Compound, Symmetry, Case, Functional, Result
luzonite Ga3AlAs4, P-43m, "O on As's site, an ordered alloy", r2SCAN, QTAIM charge of the O atom with the defect in the +1 charge state -1.47 e; QTAIM charge of the O atom with the defect in the -1 charge state -1.52 e
ordered GeSe0.25S0.75, "P-1, no. 2", "O_i, ordered alloy", r²SCAN+rVV10, QTAIM charge of the O atom with the defect in the 0 charge state -1.26 e; QTAIM charge of the O atom with the defect in the -2 charge state -1.29 e